DFT results

Calculations on NbSiC2 (P3m1) with GGA-PBE yield a lattice parameter a of 3.218 Å and a c-axis length of 11.01 Å.
With r²SCAN, we obtain for substitutional Na on the Sn site (NaSn) in Pb2Se2SnTe (C2/m) (1 of 5 replaced) a lattice parameter a of 7.624 Å, a unit-cell edge length b of 13.22 Å, a c-axis length of 4.419 Å, a mean distance between the dopant and its 6 nearest neighbours of 3.111 Å and a change in average atomic volume of -0.794 %.
Calculations on Y substituting for Zn (site 2 of 5) in CdZn5O6 (P3m1) (1 in 15) with GGA-PBE yield a lattice parameter a of 3.367 Å, a c-axis length of 16.32 Å, a mean distance between the dopant and its 4 nearest neighbours of 2.178 Å and a change in average atomic volume of 2.718 %.
With GGA-PBEsol, we obtain for substitutional C on the As site (CAs) in AsHMg2 (P4/mmm) (1 of 8 replaced) a lattice parameter a of 4.205 Å, a c-axis length of 3.521 Å, a mean distance between the dopant and its 8 nearest neighbours of 2.514 Å and a change in average atomic volume of -3.249 %.
Calculations on Mg5Pb (P-62m) with GGA-PBEsol yield a lattice parameter a of 5.562 Å, a c-axis length of 5.242 Å, a theoretical density of 3.887 g/cc, a mean nearest-neighbour (NN) spacing of 3.186 Å and a min. internuclear distance of 3.170 Å.
With GGA-PBEsol, we obtain for Cu6S5Se (P3m1) a lattice parameter a of 3.764 Å and a c-axis length of 16.41 Å.
With GGA-PBE, we obtain for CHf5N4 (R-3m) a lattice parameter a of 3.230 Å and a c-axis length of 39.53 Å.
With PBE+D3(BJ), we obtain for substitutional Ti on the vanadium site (Ti_{V}) in SbSe4V (P-6m2) (1 of 4 replaced) a lattice parameter a of 3.496 Å, a c-axis length of 12.70 Å, a mean distance between the dopant and its 6 nearest neighbours of 2.578 Å and a change in average atomic volume of 0.747 %.
Calculations on substitutional Sb on the Se site (SbSe) (site 1 of 3) in Hf4S2Se3Te3 (P3m1) (1 of 9 replaced) with PBE+D3(BJ) yield a lattice parameter a of 3.743 Å, a c-axis length of 24.82 Å, a mean distance between the dopant and its 3 nearest neighbours of 2.835 Å and a change in average atomic volume of -0.322 %.
Calculations on SnC (tin carbide) (Pnnm) with GGA-PBEsol yield a lattice parameter a of 5.867 Å, a unit-cell edge length b of 6.253 Å and a c-axis length of 3.534 Å.
Calculations on ordered HgS0.25Te0.75 (I-42m) with r²SCAN yield a lattice parameter a of 6.432 Å and a c-axis length of 12.77 Å.
Calculations on Se substituting for As in K2GeAs2 (Ibam) (12.5% Se) with GGA-PBEsol yield a lattice parameter a of 6.960 Å, a unit-cell edge length b of 13.27 Å, a c-axis length of 6.549 Å, a mean distance between the dopant and its 2 nearest neighbours of 2.649 Å and a change in average atomic volume of 0.180 %.
Calculations on Y2Se3 (yttrium(III) selenide) (R-3m) with PBE+D3(BJ) yield a lattice parameter a of 4.087 Å, a c-axis length of 28.37 Å, a theoretical density of 5.034 g/cc, a mean nearest-neighbour (NN) spacing of 2.787 Å and an average interlayer spacing of 9.455 Å. Measurements on Y2Se3 (Fddd) find a density of 5.13 g/cm³.
Calculations on substitutional Sb on the Bi site (SbBi) in Bi2Pd (I4/mmm) (-1.2% (001) epitaxial strain, dopant fraction 1/18) with PBE+D3(BJ) yield a lattice parameter a of 3.334 Å, a c-axis length of 12.82 Å, a mean distance between the dopant and its 13 nearest neighbours of 3.326 Å and a change in average atomic volume of -0.397 %.
Calculations on S substituting for Te (13-fold site) in SrHfSb2Te2 (Pmm2) (under -0.75% of biaxial strain in the (100) plane (on the ordered crystal's own axes), 1 in 8) with GGA-PBEsol yield a lattice parameter a of 4.193 Å, a unit-cell edge length b of 4.204 Å, a c-axis length of 9.208 Å, a mean distance between the dopant and its 13 nearest neighbours of 3.403 Å and a change in average atomic volume of -0.891 %.
With rev-vdW-DF2, we obtain for substitutional Sb on the W site (SbW) (site 2 of 2) in ordered W0.75Mo0.25Te2 (P-6m2) (1 of 9 replaced) a lattice parameter a of 3.592 Å, a c-axis length of 28.00 Å, a mean distance between the dopant and its 6 nearest neighbours of 2.960 Å and a change in average atomic volume of 2.438 %.
With GGA-PBEsol, we obtain for ordered W0.5Mo0.5O3 (Pmm2) a lattice parameter a of 3.770 Å, a unit-cell edge length b of 7.498 Å, a c-axis length of 3.945 Å, a theoretical density of 5.596 g/cc, a mean nearest-neighbour (NN) spacing of 1.820 Å and a mean separation ⟨d⟩ between molybdenum and its 5 closest neighbors of 1.860 Å.
With r²SCAN, we obtain for HfTiN2 (Pmmn) a lattice parameter a of 3.118 Å, a unit-cell edge length b of 4.390 Å and a c-axis length of 6.210 Å.
With r²SCAN, we obtain for NbSi5C6 (P3m1) a lattice parameter a of 3.117 Å and a c-axis length of 15.66 Å.
Calculations on Mo substituting for Al in B2 AlRh (Pm-3m) (12.5% Mo) with GGA-PBE yield a lattice parameter a of 3.028 Å, a mean distance between the dopant and its 8 nearest neighbours of 2.653 Å and a change in average atomic volume of 2.613 %.
Calculations on a sheet of Bi2Sb4Te9 with r²SCAN yield a lattice parameter a of 4.326 Å, a unit-cell edge length b of 11.47 Å and a thickness excluding van der Waals radii of 7.477 Å.
With GGA-PBE, we obtain for AlCu2InO4 (P-3m1) a lattice parameter a of 3.111 Å and a c-axis length of 11.67 Å.
With GGA-PBEsol, we obtain for rock salt titanium nitride (Fm-3m) a lattice parameter a of 4.204 Å, a theoretical density of 5.531 g/cc, a mean nearest-neighbour (NN) spacing of 2.102 Å and a mean separation ⟨d⟩ between nitrogen and its 6 closest neighbors of 2.102 Å. When it is measured, a = 4.23 Å and the density is 5.39 g/cm³ (B1, 298 K, composition about TiN0.97).
With GGA-PBEsol, we obtain for Se substituting for S (next to 3 Cd and 1 Zn) in CdZnS2 (P3m1) (1 in 18) a lattice parameter a of 3.946 Å, a c-axis length of 6.553 Å, a mean distance between the dopant and its 4 nearest neighbours of 2.534 Å and a change in average atomic volume of 0.773 %.